Relaxed structures from a DFT study of Ta(NH3)Cp(CO)2 adsorbed on N-terminated ε-TaN(10-11)

They can include metastable forms and reference structures, such as a clean host or a free molecule. Learned potentials proposed many of the starting structures, and made any amorphous part.

A slab (C7H8N85O2Ta85), relaxed in rev-vdW-DF2 with the first 98 atoms held:
187
Lattice="14.9646 0 0 -5.2147 13.088 0 0 0 27.5" pbc="T T F"
N 11.251 1.442 6
N 1.955 3.312 6
N 7.623 5.182 6
N -1.673 7.051 6
N 3.996 8.921 6
N 9.664 10.791 6
N 0.368 12.661 6
Ta 7.607 0.112 6.553
Ta 13.276 1.981 6.553
Ta 3.98 3.851 6.553
Ta 9.648 5.721 6.553
Ta 0.352 7.59 6.553
Ta 6.02 9.46 6.553
Ta -3.276 11.33 6.553
N 3.023 0.073 6.961
Ta 1.599 1.541 6.961
N 8.692 1.943 6.961
Ta 7.267 3.411 6.961
N -0.604 3.812 6.961
Ta -2.029 5.281 6.961
N 5.064 5.682 6.961
Ta 3.64 7.15 6.961
N 10.732 7.552 6.961
Ta 9.308 9.02 6.961
N 1.436 9.422 6.961
Ta 0.012 10.89 6.961
N 7.105 11.291 6.961
Ta 5.68 12.76 6.961
Ta 4.886 1.101 7.369
Ta 10.555 2.971 7.369
Ta 1.259 4.841 7.369
Ta 6.927 6.711 7.369
Ta -2.369 8.58 7.369
Ta 3.3 10.45 7.369
Ta 8.968 12.32 7.369
N -0.182 1.239 7.922
N 5.487 3.109 7.922
N 11.155 4.979 7.922
N 1.859 6.848 7.922
N 7.527 8.718 7.922
N -1.769 10.588 7.922
N 3.9 12.457 7.922
N 6.716 0.673 8.447
N 12.385 2.542 8.447
N 3.089 4.412 8.447
N 8.757 6.282 8.447
N -0.539 8.151 8.447
N 5.129 10.021 8.447
N -4.167 11.891 8.447
Ta 8.741 1.212 9
Ta -0.555 3.081 9
Ta 5.113 4.951 9
Ta 10.782 6.821 9
Ta 1.486 8.69 9
Ta 7.154 10.56 9
Ta -2.142 12.43 9
Ta 12.029 0.772 9.408
N 4.157 1.173 9.408
Ta 2.733 2.641 9.408
N 9.826 3.043 9.408
Ta 8.401 4.511 9.408
N 0.529 4.912 9.408
Ta -0.895 6.381 9.408
N 6.198 6.782 9.408
Ta 4.773 8.251 9.408
N -3.098 8.652 9.408
Ta 10.442 10.12 9.408
N 2.57 10.521 9.408
Ta 1.146 11.99 9.408
N 8.239 12.391 9.408
Ta 0.352 0.332 9.816
Ta 6.02 2.201 9.816
Ta 11.689 4.071 9.816
Ta 2.393 5.941 9.816
Ta 8.061 7.811 9.816
Ta -1.235 9.68 9.816
Ta 4.433 11.55 9.816
N 10.248 0.469 10.369
N 0.952 2.339 10.369
N 6.62 4.209 10.369
N 12.289 6.078 10.369
N 2.993 7.948 10.369
N 8.661 9.818 10.369
N -0.635 11.688 10.369
N 7.85 1.772 10.894
N -1.446 3.642 10.894
N 4.223 5.512 10.894
N 9.891 7.382 10.894
N 0.595 9.251 10.894
N 6.263 11.121 10.894
N -3.033 12.991 10.894
Ta 4.206 0.442 11.447
Ta 9.875 2.312 11.447
Ta 0.579 4.181 11.447
Ta 6.247 6.051 11.447
Ta -3.049 7.921 11.447
Ta 2.619 9.79 11.447
Ta 8.288 11.66 11.447
N 14.591 0.41 11.847
Ta 2.293 13.086 11.843
Ta 13.162 1.866 11.854
N 5.293 2.269 11.855
Ta 3.868 3.738 11.856
N 10.969 4.129 11.866
Ta 9.56 5.605 11.861
N 1.67 6.004 11.861
Ta 0.255 7.472 11.852
N 7.335 7.885 11.866
Ta 5.917 9.351 11.857
N -1.963 9.745 11.863
Ta -3.37 11.221 11.867
N 3.707 11.616 11.857
Ta 1.492 1.446 12.266
Ta 7.158 3.304 12.268
Ta 12.822 5.164 12.268
Ta 3.527 7.038 12.268
Ta 9.2 8.917 12.276
Ta -0.094 10.773 12.264
Ta 5.552 12.653 12.254
N 11.364 1.564 12.806
N 2.073 3.45 12.789
N 7.768 5.32 12.799
N -1.534 7.179 12.796
N 4.134 9.052 12.798
N 9.811 10.93 12.812
N 0.518 12.787 12.787
N 3.34 0.987 13.317
N 8.977 2.84 13.333
N -0.322 4.704 13.326
N 5.343 6.559 13.335
N 1.72 10.302 13.33
N 7.371 12.183 13.287
N 11.01 8.428 13.37
Ta 5.412 1.587 13.921
Ta 11.064 3.431 13.949
Ta 1.783 5.311 13.941
Ta 7.404 7.232 13.937
Ta -1.879 9.076 13.94
Ta 3.786 10.946 13.941
Ta 9.452 12.778 13.909
N 0.697 1.528 14.25
Ta -0.743 2.907 14.249
Ta 8.553 1.044 14.258
N 6.444 3.421 14.336
Ta 4.919 4.753 14.283
N 12.124 5.255 14.34
Ta 10.615 6.616 14.277
N 2.802 7.154 14.318
Ta 1.305 8.507 14.273
N 8.429 9.053 14.324
N -0.799 10.889 14.327
Ta -2.225 12.317 14.271
N 4.798 12.768 14.272
Ta 6.964 10.433 14.367
Ta 11.958 0.633 14.624
Ta 8.333 4.485 14.597
Ta -0.968 6.338 14.591
Ta 4.702 8.213 14.598
Ta 1.071 11.948 14.593
Ta 2.662 2.461 14.711
Ta 10.328 10.032 14.678
N 6.815 0.682 15.164
N 12.514 2.484 15.189
N 3.198 4.402 15.153
N 8.845 6.316 15.154
N -0.447 8.168 15.163
N 5.162 10.026 15.184
N -3.969 11.934 15.183
C 8.403 12.072 15.709
O 7.02 12.084 15.935
C 2.379 1.164 16.256
H 10.277 8.822 16.49
Ta 10.099 12.025 16.969
C 10.249 9.782 17.116
O 1.76 0.556 17.16
H 13.851 1.321 17.279
H -2.505 10.206 17.37
H 8.099 9.864 17.843
C -3.515 10.317 17.759
N 14.085 0.603 17.983
C 9.141 10.133 18.006
H 13.189 0.276 18.36
H -0.367 1.081 18.731
C -3.902 10.971 18.971
C 9.668 10.823 19.129
H -3.232 11.491 19.652
H 9.079 11.231 19.949
